Computed values

Al$_{3}$PAsSb in P3m1, No. 156; PBE+D3; transverse speed of sound in a polycrystal 3.294 km/s; elastic Debye temperature 376.1 K
Al3PAs2 in I-4m2; DFT-PBEsol; transverse speed of sound in a polycrystal 3.551 km/s; elastic Debye temperature 419.6 K
Ga$_{2}$BSbAs$_{2}$ in P3m1, No. 156; DFT-PBEsol; transverse speed of sound in a polycrystal 3.066 km/s; elastic Debye temperature 366.1 K
Na$_{3}$LiBrCl$_{3}$ in Ima2, No. 46; SevenNet-l3i5+D3(BJ) (machine-learned potential); transverse speed of sound in a polycrystal 1.146 km/s; elastic Debye temperature 129.0 K
SnGe in P63mc; SevenNet-l3i5 (machine-learned potential); transverse speed of sound in a polycrystal 1.745 km/s; elastic Debye temperature 190.1 K
rhombohedral NaNbO$_{3}$ in R3c, No. 161; PBE+D3(BJ)-ATM; transverse speed of sound in a polycrystal 3.277 km/s; elastic Debye temperature 475.9 K
TaNbP2 in Pmm2; DFT-PBEsol; transverse speed of sound in a polycrystal 3.796 km/s; elastic Debye temperature 502.4 K
C in Fd-3m; PET-OMat-S (machine-learned potential); transverse speed of sound in a polycrystal 11.88 km/s; elastic Debye temperature 2160 K; vs expt.: transverse speed of sound 12.3 km/s (diamond, derived from measured elastic constants), Debye temperature 2200 K (diamond, single crystal, calorimetric)
ZrSe$_{2}$ in Pca2$_{1}$, No. 29; GFN1-xTB (tight binding); transverse speed of sound in a polycrystal 2.243 km/s; elastic Debye temperature 262.3 K
TiSiO$_{4}$ in Cmmm, No. 65; DFT-PBEsol; transverse speed of sound in a polycrystal 5.935 km/s; elastic Debye temperature 939.7 K
K$_{2}$LaScTe$_{4}$ in C2/m, No. 12; DFT-PBEsol; transverse speed of sound in a polycrystal 1.933 km/s; elastic Debye temperature 196.3 K
HfMoN2 in P-3m1, P-3m1 order with 8% unlike pairs; PET-OMat-S (machine-learned potential); transverse speed of sound in a polycrystal 3.545 km/s; elastic Debye temperature 527.3 K
Ge-I; DFT-PBE; transverse speed of sound in a polycrystal 2.952 km/s; elastic Debye temperature 336.8 K; vs expt.: transverse speed of sound 3.18 km/s (298 K, quasi-isotropic), Debye temperature 374 K (diamond, 300 K)
spinel Cd$_{2}$SnO$_{4}$; DFT-r2SCAN; transverse speed of sound in a polycrystal 2.437 km/s; elastic Debye temperature 339.6 K
PbSe in P6$_{3}$/mmc, No. 194; vdW-DF-cx; transverse speed of sound in a polycrystal 1.745 km/s; elastic Debye temperature 187.2 K; vs expt.: PbSe (Fm-3m): Debye temperature 144 K; PbSe (NaCl type, Fm-3m): transverse speed of sound 1760 m/s, or 1.76 km/s
SnSi$_{4}$ in C2/m, No. 12; r²SCAN+SOC; transverse speed of sound in a polycrystal 4.056 km/s; elastic Debye temperature 472.2 K